When Fe on Ga's site next to In on Ga's site in wurtzite GaN (P63mc) (charge 0, spin 5/2, about Cs symmetry, nucleus: Ga with 4 N at 1.94 to 1.96 Å, 3.19 Å from the atom with the most spin, mean of 2 alike) is calculated with DFT-HSE06 (remark: the isotropic part lacks core polarization), the isotropic ⁶⁹Ga hyperfine coupling a is 6.12 MHz and the axial ⁶⁹Ga hyperfine coupling b (A∥ = a + 2b) is 0.96 MHz. When Zn on Ga's site next to interstitial Li in β-Ga2O3 (C2/m) (charge +2, spin 1, on the Ga site with 4 O at a mean 1.84 Å, about Cs symmetry, nucleus: Ga with 4 O at 1.82 to 1.86 Å, 3.25 Å from the atom with the most spin, mean of 2 alike) is calculated with DFT-HSE06 (remark: the isotropic part lacks core polarization), the isotropic ⁶⁹Ga hyperfine coupling a is -10.4 MHz and the axial ⁶⁹Ga hyperfine coupling b (A∥ = a + 2b) is 0.25 MHz.